First-principles data

DD-r2SCAN predicts that N on the O site (N<sub>O</sub>) in cubic Sc<sub>2</sub>O<sub>3</sub> (net spin 0 μB at charge +1 and 1 μB at charge 0) has a donor level (+/0) above E<sub>v</sub> of 2.12 eV and a donor level (+/0) below E<sub>c</sub> of 4.59 eV. r2SCAN molecular dynamics gives the recoil ejection of O from the surface of fluorinated bixbyite In2O3(111), with 10.1 F per nm² (kick along the outward normal to the O atom, which has 4 O-In bonds to the surface and lies 2.36 Å below the highest atom, 1.78 nm² cell at 0 K, one trajectory after a recoil of 8.522 eV) a maximum restoring force on the O atom of 4.76 eV/Å, a height gained by the oxygen atom at the force maximum of 1.69 angstrom, an exit angle relative to the surface normal as the oxygen breaks free of 27 °, a kinetic energy of the outgoing oxygen atom transverse to the surface normal as it comes free of 0.10 eV, a kinetic energy E<sub>k</sub> of the slab as the oxygen atom comes free of the surface of 0.89 eV and a largest substrate-atom displacement u<sub>max</sub> at the instant the emitted O gets clear of 0.53 angstrom. ωB97M-V//r2SCAN+rVV10 gives BCl<sub>3</sub>/GaAs(100)-(2×2), As dimers with one H apiece (coverage 0.78 per nm², intact) (remark: not checked against measurements) an adsorption energy, negative when adsorption is favourable of -0.80 eV. HISS gives a Si dangling bond (backed by three Si) with added O near the interface of HfSiO4 on Si(001) (0.6 Å into the Si from interface 2, the lower (001) face of Si against HfSiO4) (remark: one site in one model; a lower structure may be missing; the passivant also bonds to other atoms; the defect moves or rebonds away from this site; includes a wider rearrangement of the stack; its rebonding leaves an atom further out short of a bond; the same calculation in HSE06 missed its lab check) a Fermi energy relative to the Si VBM at which charge states +1 and -1 are equally stable of 0.16 eV. r2SCAN+rVV10 gives a bilayer of H-MoSeTe (Se-Mo-Te from the bottom) on H-MoSeTe (Te-Mo-Se from the bottom) in AbA BaB stacking (sites lettered from the bottom, anions in capitals) (remark: not checked against measurements) a theoretical VBM–CBM gap of 0.83 eV. TASK on r2SCAN geometries gives cubic SrTiO<sub>3</sub> (Pm-3m) doped with La on 12.5% of the Sr sites (2.1×10²¹ cm⁻³) (periodic array of neutral dopants, at the undoped r2SCAN lattice, no spin-orbit coupling) (remark: the same calculation in HSE06 missed its lab check; forms that distort the whole host were lower) a theoretical energy gap change due to doping, between the band edges of host character of 0.258 eV. LDA predicts that the AbBcA BaCcB to AbBcA CbAaC sliding transition in a bilayer of α-In<sub>2</sub>Se<sub>3</sub>-type In<sub>2</sub>S<sub>3</sub> with the fourfold sides outward (at -2% biaxial strain, sites lettered from the bottom, anions in capitals) (remark: the same calculation in r2SCAN+rVV10 missed its lab check; a layer's own planes slip at some shifts, so it may keep its form only by symmetry) has a shear soliton width (Frenkel-Kontorova model) of 3.49 nm. r2SCAN+rVV10 gives one Cl2 molecule in amorphous GeS2 (at one cell's bottleneck, centred 1.91 Å from the nearest atom of the undisturbed glass, closest contact Cl to S 3.06 Å) (remark: not checked against measurements; a learned potential made the glass; for the intact gas, which may also react with the glass) an E<sub>TS</sub> − E<sub>gas</sub> for permeation (TS: highest point of the easiest path through the glass, gas: free-gas reference state) of 0.81 eV, a bottleneck energy of the easiest diffusion path through the glass, relative to the most stable site of 1.33 eV and a change in the permeation barrier due to zero-point motion of 0.03 eV.